{"formula": "low-density a-InGaZnO4 (ρ = 5.24 g/cm³)", "case": "Zn atom (bonded to 4 O at 1.94 to 2.06 Å) (the lower in coupling of 2 such), defect-free, quenched sample 4", "xc": "LAK on r2SCAN geometries", "remark": "such values missed their lab check; a learned potential made the glass", "electric quadrupole interaction constant C_Q(⁶⁷Zn) [MHz]": 12.3}